First-principles data

Formula, Case, Functional, Remark, Result
w-CoO(0001) with a bridging OH density of 5.7 × 10¹⁴ cm⁻² (Co native oxide model), "tricarbonyl(cycloheptatriene)molybdenum adsorbed, 1.40 nm² cell", transition-state theory on optB88-vdW//r2SCAN+rVV10, not checked against measurements; includes a rearrangement of the surface; the adsorbed molecule has a nearly broken bond; this method nearly closes the oxide's gap, "Arrhenius activation energy of molecular desorption at 250 °C 1.35 eV; log10[k_des,mol (s⁻¹)] at 150 °C 1.5; log10[k_des,mol (s⁻¹)] at 250 °C 4.6; log10[k_des,mol (s⁻¹)] at 350 °C 6.7; log10[k_des,mol (s⁻¹)] at 450 °C 8.2"
clean NiAl(110), "tetrakis(tert-butoxo)hafnium adsorbed, 0.92 nm² cell", transition-state theory on rev-vdW-DF2//r2SCAN+rVV10, not checked against measurements; crowded by its periodic images, "Arrhenius activation energy of molecular desorption at 250 °C 1.47 eV; log10[k_des,mol (s⁻¹)] at 150 °C 6.7; log10[k_des,mol (s⁻¹)] at 250 °C 10.0; log10[k_des,mol (s⁻¹)] at 350 °C 12.3"
bare Co(0001), "reaction [C4H9O3P]H* + MoO2Cl2 → [C4H9O3P]MoOCl2(OH)* at a full inhibitor layer of butylphosphonic acid (bound by BuPO3H2 → PC4H10O3* + ½ H2; 5.4 per nm²), less one molecule per cell,, 1.47 nm² cell, gas at 10 Pa", transition-state theory on rev-vdW-DF2//r2SCAN+rVV10, "not checked against measurements; from a constrained structure, not a true saddle; the product can fall back, so it assumes a further step that takes 1 s; the top may be a constrained point on the way into the layer; with estimated vibrations", "log10 of the net turnover frequency in s⁻¹ at 250 °C, neglecting competing reactions -5.5; log10 of the net turnover frequency in s⁻¹ at 400 °C, neglecting competing reactions -7.2; log10 of the net turnover frequency in s⁻¹ at 550 °C, neglecting competing reactions -8.3"
clean tungsten (110) surface, "tris(cyclopentadienyl)lanthanum adsorbed on a full inhibitor layer of butanethiol (bound by BuSH → C4H9S* + ½ H2; 6.1 per nm²), 1.48 nm² cell, gas at 10 Pa", transition-state theory on r2SCAN+rVV10, not checked against measurements; with estimated vibrations, "common logarithm of the fraction of sites occupied by the intact molecule at equilibrium at 250 °C, disregarding reactions -8.6"